First-principles data

## (101) surface of α-cristobalite SiO₂ with 4.9 Q³ silanols/nm², band of the O-H stretch of weakly hydrogen-bonded OH bonded to Si (the lower in wavenumber of 2 such; 2 modes per cell) at the reacting site before the step O-H* + SiMe3(NC4H8) → O-SiMe2(NC4H8)* + CH4, cell area 1.6 nm²
r²SCAN+rVV10 results
remark: not checked against measurements
IR intensity per cell with the field normal to the surface: 35 km/mol